Simulation summary

Compound	Symmetry	Theory	Cohesive energy by AFQMC [eV per atom]	Share of the cohesive energy that comes from correlation [%]	experimental value
Be2CaP2	P-3m1	AFQMC on cohesion (with the RPA's size correction)	4.05	36	-
Be3P2	P42/nmc	AFQMC on cohesion (with the RPA's size correction)	3.87	37	-
MgCN3H3	P6_3/m	AFQMC on cohesion (with the RPA's size correction)	4.35	37	-
anti-CdCl2-type Cs2O	R-3m	AFQMC on cohesion (with the RPA's size correction)	2.55	68	cohesive energy = 179.6 kcal/mol (experimental atomization energy per formula unit)